{"formula": "LiHS", "sg": "Ama2", "xc": "PBE0", "calculated band gap E_g [eV]": 5.39}